[r²SCAN molecular dynamics] H/Cu(111) at a coverage of 1.5 atoms/nm², recoil ejection of CuH from the surface, kick along the outward normal to the group CuH as a whole with ligands that it shared with its neighbours, which has 9 Cu-Cu and 2 H-Cu bonds to the surface and whose Cu lies 0.96 Å below the highest atom, 0.66 nm² cell at 0 K (remark: this method missed its lab check on differences between elements' cohesive energies; may be off, as the trajectory didn't conserve energy well): threshold recoil energy Eth = 4.73 eV, recoil-threshold to frozen-atom-removal energy ratio = 0.98
[r²SCAN molecular dynamics] amorphous HfO2 with 6.7 OH per nm², then modified (OH replaced by Cl: 5.0 per nm²), recoil ejection of Cl from the surface, kick along the outward normal to the Cl atom, which has 3 Cl-Hf bonds to the surface and lies 2.01 Å below the highest atom, 1.19 nm² cell at 0 K (remark: not checked against measurements; the fragment may still share charge with the slab where its flight was stopped; a learned potential made the glass): threshold recoil energy Eth = 7.42 eV, recoil-threshold to frozen-atom-removal energy ratio = 1.32